Simulation summary

| formula | symmetry | case | functional | remark | result |
|---|---|---|---|---|---|
| clean W(110) | - | N atom (in NH2; bonded to 2 H, and to 2 W of the surface; one of 2 alike) of the adsorbed product of the step N2H4 → NH2* + NH2* (N2H4 dissociates at its N-N bond), areal coverage of 0.88 per square nanometer | r2SCAN ΔSCF on r2SCAN+rVV10 geometries | not checked against measurements; the product may have lower forms | core-level N 1s binding-energy shift (relative to N bonded to 2 H and N in gaseous N2H4, after adding the adsorbate-free surface's work function) -2.79 eV; initial-state part of the N 1s shift (relative to N bonded to 2 H and N in gaseous N2H4, after adding the adsorbate-free surface's work function) 1.11 eV; final-state (screening) part of the N 1s shift (relative to N bonded to 2 H and N in gaseous N2H4, after adding the adsorbate-free surface's work function) -3.90 eV |
| clean Ta(110) | - | N atom (in C6H18N3Ti; bonded to 2 C and Ti, and to Ta of the surface; one of 2 alike) of the adsorbed product of the step Ti(NMe2)4 → Ti(NMe2)3* + NMe2*, areal coverage of 0.81 per square nanometer | r2SCAN ΔSCF on r2SCAN+rVV10 geometries | not checked against measurements; the product may have lower forms | core-level N 1s binding-energy shift (relative to N bonded to 2 C and Ti in gaseous Ti(NMe2)4, after adding the adsorbate-free surface's work function) 0.64 eV; initial-state part of the N 1s shift (relative to N bonded to 2 C and Ti in gaseous Ti(NMe2)4, after adding the adsorbate-free surface's work function) 2.61 eV; final-state (screening) part of the N 1s shift (relative to N bonded to 2 C and Ti in gaseous Ti(NMe2)4, after adding the adsorbate-free surface's work function) -1.97 eV |
| Si₃N₄/Al₀.₂₅Ga₀.₇₅N structure with polar interfaces | - | N atom (bonded to 2 Si at 1.64 to 1.66 Å with an angle of 152°; 0.0 Å from the defect's centre; 3.5 Å into the amorphous Si3N4 from the interface at the N face (000-1) of Al0.25Ga0.75N) at an N dangling bond (backed by two Si) (charge -1; 3.5 Å into the amorphous Si3N4 from the interface at the N face (000-1) of Al0.25Ga0.75N) in a stack | HSE06 ΔSCF | atoms' shifts narrowly missed their lab check; one small model of the interface; includes this model's interface dipole | core-level N 1s binding-energy shift (relative to the mean line inside the Al0.25Ga0.75N without the defect) -2.22 eV |
| monoclinic HfO2 | P21/c | N on O's site next to Ta on Hf's site, charge 0, on the O site with 4 Hf at 2.14 to 2.25 Å, atom: N with 1 Ta at 1.97 Å, 3 Hf at 2.17 to 2.25 Å and 1 O at 2.56 Å, part of the defect | HSE06 ΔSCF on r2SCAN geometries | such values missed their lab check | core-level N 1s binding-energy shift (relative to N on O's site at charge -1) 0.66 eV |
| wurtzite GaN | - | F–Mg complex (Fᵢ–Mg_Ga), charge 0, atom: N with 1 F at 1.51 Å and 3 Ga at 1.96 to 2.01 Å, 1.5 Å from the defect | PBEsol ΔSCF on r2SCAN geometries | such values missed their lab check; less sure, as charge may have moved towards the hole | core-level N 1s binding-energy shift (relative to the perfect crystal) 1.93 eV |
| (2×2)-O/Ru(0001) (0.25 ML, hcp hollow) | - | N atom (bonded to 2 C and Ta; one of 5 alike) of intact adsorbed Ta(NMe2)5, areal coverage of 0.99 per square nanometer | RPBE ΔSCF on r2SCAN+rVV10 geometries | not checked against measurements; the hole is probably overscreened in this small cell | core-level N 1s binding-energy shift (relative to N bonded to 2 C and Ta in gaseous Ta(NMe2)5, a mean over 5 such atoms, after adding the adsorbate-free surface's work function) 0.07 eV |
| Al₀.₂₅Ga₀.₇₅N grown pseudomorphically on GaN(0001) | - | N atom (bonded to 4 Ga at 1.93 to 1.97 Å; 3.2 Å from the defect's centre; 3.6 Å into the GaN from the interface at the N face (000-1) of GaN) at an N vacancy (charge +1; 3.6 Å into the GaN from the interface at the N face (000-1) of GaN) in a stack | r2SCAN ΔSCF on HSE06 geometries | atoms' shifts narrowly missed their lab check; one small model of the interface; the alloy is an ordered stand-in | core-level N 1s binding-energy shift (relative to the same atom without the defect) 0.38 eV |
| diamond-cubic Ge | - | N–Bi complex (N_Ge–Bi_Ge), at the measured lattice, charge 0, atom: N with 3 Ge at 1.95 to 1.96 Å, part of the defect | r2SCAN ΔSCF | such values missed their lab check; one k-point can split like atoms by about 0.3 eV | core-level N 1s binding-energy shift (relative to N on Ge's site at charge -1) 0.28 eV; initial-state part of the N 1s shift (relative to N on Ge's site at charge -1) 0.28 eV; final-state (screening) part of the N 1s shift (relative to N on Ge's site at charge -1) 0.00 eV |
| bare (001) surface of C54-TiSi₂ | - | N atom (in C6H18N3Ti; bonded to 2 C and Ti) of reacted TiCp(NMe2)3 (split into C6H18N3Ti (on Si and Ti) and C5H5 (on Ti)), areal coverage of 0.64 per square nanometer | r2SCAN ΔSCF on r2SCAN+rVV10 geometries | not checked against measurements; the thin slab distorts; the surface is metastable, as it has a lower form; other products may be lower; a charge-transfer final state, so the main line may lie higher | core-level N 1s binding-energy shift (relative to N bonded to 2 C and Ti in gaseous TiCp(NMe2)3, after adding the adsorbate-free surface's work function) -1.13 eV; final-state (screening) part of the N 1s shift (relative to N bonded to 2 C and Ti in gaseous TiCp(NMe2)3, after adding the adsorbate-free surface's work function) -1.79 eV |
| clean Ti(0001) | - | N atom (in C5H14NSi; bonded to 2 C and Si, and to Ti of the surface) of reacted SiMe3(NMe2) (split into C5H14NSi (on Ti) and H (on Ti)), areal coverage of 0.84 per square nanometer | PBEsol ΔSCF on r2SCAN+rVV10 geometries | not checked against measurements; other products may be lower | core-level N 1s binding-energy shift (relative to N bonded to 2 C and Si in gaseous SiMe3(NMe2), after adding the adsorbate-free surface's work function) 0.16 eV |
| Si3N4 on Si(001) | - | N atom (bonded to 1 H at 1.02 Å and 2 Si at 1.70 to 1.73 Å; 0.5 Å from the defect's centre; 0.1 Å into the amorphous Si3N4 from the interface) at an N dangling bond (backed by two Si) with added H (charge +2; 0.1 Å into the amorphous Si3N4 from the interface) in a stack | PBEsol ΔSCF on HSE06 geometries | atoms' shifts narrowly missed their lab check; one small model of the interface; includes a wider rearrangement of the stack | core-level N 1s binding-energy shift (relative to the same atom without the defect) 0.59 eV; initial-state part of the N 1s shift (relative to the same atom without the defect) 0.68 eV; final-state (screening) part of the N 1s shift (relative to the same atom without the defect) -0.09 eV |
| nitrided SiO₂ on (001) silicon | - | N atom (bonded to 3 Si at 1.73 to 1.75 Å; 2.7 Å from the defect's centre; 0.3 Å into the amorphous SiO2 from the interface) at a regular Si-Si bond with added O (charge 0; 1.1 Å into the Si from the interface) in a stack | PBEsol ΔSCF on HSE06 geometries | atoms' shifts narrowly missed their lab check; one small model of the interface | core-level N 1s binding-energy shift (relative to the same atom without the defect) -0.02 eV; initial-state part of the N 1s shift (relative to the same atom without the defect) -0.16 eV; final-state (screening) part of the N 1s shift (relative to the same atom without the defect) 0.14 eV |
| amorphous Ta₂O₅ surface at a coverage of 4.7 OH per nm² | - | N atom (in C9H24N3Zr; bonded to 2 C and Zr; N-C 1.45 Å, N-Zr 2.03 Å; one of 2 alike) of the adsorbed product of the step O-H* + Zr(NEtMe)4 → O-Zr(NEtMe)3* + HNEtMe, areal coverage of 0.79 per square nanometer | PBEsol ΔSCF on r2SCAN+rVV10 geometries | not checked against measurements; one small patch, and a learned potential made the glass; the surface is metastable, as it has a lower form; the product may have lower forms | core-level N 1s binding-energy shift (relative to N bonded to 2 C and Zr in gaseous Zr(NEtMe)4) -0.34 eV |
| hydroxylated monoclinic ZrO₂(1̄11) surface (4.5 bridging OH/nm²) | - | N atom (in C4H13HfN2O; bonded to 2 C and Hf, and to Zr of the surface) of the adsorbed product of the step O-Hf(NMe2)3* + H2O → O-Hf(NMe2)2(OH)* + HNMe2 (earlier: Hf(NMe2)4 binds at O-H and loses NMe2 as HNMe2), areal coverage of 0.75 per square nanometer | PBEsol ΔSCF on r2SCAN+rVV10 geometries | not checked against measurements; the product may have lower forms | core-level N 1s binding-energy shift (relative to N bonded to 2 C and Hf in gaseous Hf(NMe2)4) -0.30 eV |
| dimerized (100) face of Si₀.₅Ge₀.₅, each dimer carrying OH on its silicon atom and H on its germanium atom, with the OH groups zigzagging from side to side along the row | - | N atom (in C8H25HfN4; bonded to H, 2 C and Hf) of reacted Hf(NMe2)4 (turned into C8H25HfN4 (with H from the slab, on O)), areal coverage of 0.82 per square nanometer | HSE06 ΔSCF on r2SCAN+rVV10 geometries | not checked against measurements; one random arrangement of the alloy; other products may be lower | core-level N 1s binding-energy shift (relative to N bonded to 2 C and Hf in gaseous Hf(NMe2)4) 1.28 eV |
| TiO₂(001) (anatase, hydroxylated, terminal OH at 4.7 nm⁻²) | - | N atom (in H3N2; bonded to 2 H and N, and to Ti of the surface; accepting an H bond from O) of the adsorbed product of the step OH* + N2H4 → NHNH2* + H2O, areal coverage of 0.78 per square nanometer | HSE06 ΔSCF on r2SCAN+rVV10 geometries | not checked against measurements; the real surface's full reconstruction is left out; the product may have lower forms | core-level N 1s binding-energy shift (relative to N bonded to 2 H and N in gaseous N2H4) 0.38 eV |
| hydroxylated hexagonal La₂O₃(0001) (10.0 OH/nm²) | - | N atom (in C9H24N3Zr; bonded to 2 C and Zr; accepting an H bond from O; one of 3 alike) of the adsorbed product of the step O-H* + Zr(NEtMe)4 → O-Zr(NEtMe)3* + HNEtMe, areal coverage of 0.83 per square nanometer | PBEsol ΔSCF on r2SCAN+rVV10 geometries | not checked against measurements; one of several forms of this termination; the surface is metastable, as it has a lower form; the product may have lower forms; a little less sure, as it converged slowly | core-level N 1s binding-energy shift (relative to N bonded to 2 C and Zr in gaseous Zr(NEtMe)4) -1.54 eV |
| α-cristobalite SiO₂(101) slab with single (Q3) silanols at a coverage of 4.9 nm⁻² | - | N atom (in C8H17CoN2; bonded to 2 C and Co; accepting an H bond from O; one of 2 alike) of the adsorbed product of the step O-H* + Co(iPr-amd)2 → O-Co(iPr-amd)* + HiPr-amd (iPr-amd = N,N'-diisopropylacetamidinato), areal coverage of 0.61 per square nanometer | r2SCAN ΔSCF on r2SCAN+rVV10 geometries | not checked against measurements; the product may have lower forms | core-level N 1s binding-energy shift (relative to N bonded to 3 H in gaseous NH3) -2.25 eV; initial-state part of the N 1s shift (relative to N bonded to 3 H in gaseous NH3) 0.71 eV; final-state (screening) part of the N 1s shift (relative to N bonded to 3 H in gaseous NH3) -2.96 eV |
| β-Si₃N₄(0001) termination carrying 6.0 NH₂ + 6.0 NH per nm² | - | N atom (in H8NSi3; bonded to 3 Si) of the adsorbed product of the step N-H* + SiH3(NSi2H6) → N-SiH2(NSi2H6)* + H2, areal coverage of 0.67 per square nanometer | PBEsol ΔSCF on r2SCAN+rVV10 geometries | not checked against measurements; the product may have lower forms | core-level N 1s binding-energy shift (relative to N bonded to 3 Si in gaseous SiH3(NSi2H6)) -1.66 eV |
| clean Si(100)-p(2×2) with buckled dimers | - | N atom (bonded to 2 C and Hf; one of 2 alike) of intact adsorbed Hf(NEtMe)4, areal coverage of 0.42 per square nanometer | HSE06 ΔSCF on r2SCAN+rVV10 geometries | not checked against measurements | core-level N 1s binding-energy shift (relative to N bonded to 2 C and Hf in gaseous Hf(NEtMe)4) 0.18 eV |
| clean Ir(111) | - | N atom (in C4H12N2Ti; bonded to 2 C and Ti) of the adsorbed product of the step Ti(NMe2)3* → Ti(NMe2)2* + NMe2* (earlier: Ti(NMe2)4 dissociates at its bond to NMe2), areal coverage of 0.98 per square nanometer | r2SCAN ΔSCF on r2SCAN+rVV10 geometries | not checked against measurements; the product may have lower forms | core-level N 1s binding-energy shift (relative to N bonded to 2 C and Ti in gaseous Ti(NMe2)4, after adding the adsorbate-free surface's work function) 0.34 eV; initial-state part of the N 1s shift (relative to N bonded to 2 C and Ti in gaseous Ti(NMe2)4, after adding the adsorbate-free surface's work function) 2.17 eV; final-state (screening) part of the N 1s shift (relative to N bonded to 2 C and Ti in gaseous Ti(NMe2)4, after adding the adsorbate-free surface's work function) -1.83 eV |
| hydroxyl-covered β-Ga₂O₃(010) slab with 5.8 terminal and 5.8 bridging OH per nm² of surface | - | N atom (in C6H18N3Zr; bonded to 2 C and Zr, and to Ga of the surface) of the adsorbed product of the step O-H* + Zr(NMe2)4 → O-Zr(NMe2)3* + HNMe2, areal coverage of 0.73 per square nanometer | r2SCAN ΔSCF on r2SCAN+rVV10 geometries | not checked against measurements; the product may have lower forms | core-level N 1s binding-energy shift (relative to N bonded to 2 C and Zr in gaseous Zr(NMe2)4) -0.20 eV; initial-state part of the N 1s shift (relative to N bonded to 2 C and Zr in gaseous Zr(NMe2)4) 0.80 eV; final-state (screening) part of the N 1s shift (relative to N bonded to 2 C and Zr in gaseous Zr(NMe2)4) -1.00 eV |
| amorphous Al₂O₃ surface at a coverage of 7.2 OH per nm² | - | N atom (in a molecule with no bond to the surface; bonded to 2 C and Si; accepting an H bond from O) of intact adsorbed SiH3(NiPr2), areal coverage of 0.90 per square nanometer | HSE06 ΔSCF on r2SCAN+rVV10 geometries | not checked against measurements; one small patch, and a learned potential made the glass; the surface is metastable, as it has a lower form | core-level N 1s binding-energy shift (relative to N bonded to 2 C and Si in gaseous SiH3(NiPr2)) 0.04 eV |
| Si₃N₄/GaN structure with polar interfaces | - | N atom (bonded to 3 Ga at 1.86 to 1.91 Å; 2.9 Å from the defect's centre; 1.0 Å into the GaN from the interface at the N face (000-1) of GaN) at an N vacancy (charge -1; 3.3 Å into the GaN from the interface at the N face (000-1) of GaN) in a stack | HSE06 ΔSCF | atoms' shifts narrowly missed their lab check; one small model of the interface | core-level N 1s binding-energy shift (relative to the same atom without the defect) -0.51 eV |
| wurtzite AlN | - | H–Be complex (Hᵢ–Be_Al), charge 0, atom: N with 1 H at 1.02 Å and 3 Al at 1.89 Å, 1.0 Å from the defect | r2SCAN ΔSCF | such values missed their lab check | core-level N 1s binding-energy shift (relative to the perfect crystal) 1.00 eV; initial-state part of the N 1s shift (relative to the perfect crystal) 0.63 eV; final-state (screening) part of the N 1s shift (relative to the perfect crystal) 0.37 eV |
| amorphous Al₂O₃ film with TaN(001) top and bottom electrodes and 4.8 × 10¹⁴ cm⁻² of extra oxygen | - | N atom (bonded to 5 Ta at 2.10 to 2.20 Å; 3.0 Å from the defect's centre; in the electrode's outer plane) at C on O's site (2.1 Å into the amorphous Al2O3 from the electrode's outer plane) in a stack | LAK ΔSCF on r2SCAN geometries | atoms' shifts narrowly missed their lab check; one small model of the interface; the stack has a lower, rebuilt form | core-level N 1s binding-energy shift (relative to the same atom without the defect) -0.49 eV |
| bare (010) surface of NiSi (space group Pnma, b < a and b < c) | - | N atom (bonded to 2 C and W, and to Si of the surface; one of 2 alike) of intact adsorbed W(NtBu)2(NMe2)2, areal coverage of 0.44 per square nanometer | PBEsol ΔSCF on r2SCAN+rVV10 geometries | not checked against measurements; the thin slab distorts; the surface is metastable, as it has a lower form; partly dissociated, with a bond stretched by over 18% | core-level N 1s binding-energy shift (relative to N bonded to 2 C and W in gaseous W(NtBu)2(NMe2)2, after adding the adsorbate-free surface's work function) 0.56 eV |
| cubic GaAs | - | vacancy–N complex (v_As–N_As), charge +3, atom: N with 4 Ga at 1.97 to 2.12 Å, part of the defect | HSE06 ΔSCF on r2SCAN geometries | such values missed their lab check; one k-point can split like atoms by about 0.3 eV | core-level N 1s binding-energy shift (relative to N on As's site at charge 0) 0.76 eV |
| SiO2 on the polar faces of Al0.25Ga0.75N | - | N atom (bonded to 1 H at 1.01 Å, 1 Al at 1.91 Å and 2 Ga at 1.97 Å; bonded to the added H; 6.1 Å into the Al0.25Ga0.75N from the interface at the N face (000-1) of Al0.25Ga0.75N) at interstitial H (charge +1; 5.1 Å into the Al0.25Ga0.75N from the interface at the N face (000-1) of Al0.25Ga0.75N) in a stack | HSE06 ΔSCF | atoms' shifts narrowly missed their lab check; one small model of the interface | core-level N 1s binding-energy shift (relative to the same atom without the defect) 1.24 eV |
| h-BN | P63/mmc | B on N's site next to Si on B's site, at the measured lattice, charge -1, atom: N with 2 B at 1.42 to 1.44 Å and 1 Si at 1.69 Å, 1.7 Å from the defect | HSE06 ΔSCF on r2SCAN geometries | such values missed their lab check | core-level N 1s binding-energy shift (relative to the perfect crystal) -1.19 eV |
| bare (100) face of TiN | - | N atom (in C4H13N2Si; bonded to 2 C and Si) of the adsorbed product of the step SiH(NMe2)3 → SiH(NMe2)2* + NMe2*, areal coverage of 0.86 per square nanometer | r2SCAN ΔSCF on r2SCAN+rVV10 geometries | not checked against measurements; the program warned about the relaxation's electronic state; the product may have lower forms; the hole is probably overscreened in this small cell | core-level N 1s binding-energy shift (relative to N bonded to 2 C and Si in gaseous SiH(NMe2)3, after adding the adsorbate-free surface's work function) -1.99 eV; final-state (screening) part of the N 1s shift (relative to N bonded to 2 C and Si in gaseous SiH(NMe2)3, after adding the adsorbate-free surface's work function) -1.65 eV |
| monoclinic ZrO2(010) between TiN(001) electrodes with 5.5 more O per nm² | - | N atom (bonded to 1 Al at 1.90 Å and 4 Ti at 1.97 to 2.37 Å; bonded to the added Al; in the electrode's outer plane) at Al on Ti's site (1.0 Å outside the electrode's outer plane) in a stack | r2SCAN ΔSCF | atoms' shifts narrowly missed their lab check; one small model of the interface; atoms move off their sites | core-level N 1s binding-energy shift (relative to the same atom without the defect) -0.14 eV |